DFT (r2SCAN) run on self-trapped-hole peroxide state (q = +2) in a-In-Ga-Zn-O with In:Ga:Zn = 2:1:2, Fermi level at the conduction band minimum, against the perfect film (remark: a learned potential made the glass; not checked against measurements, and a related check on crystals missed) finished: standard deviation over sites at the top of the valence band of the formation energy (charge +2) = 0.54 eV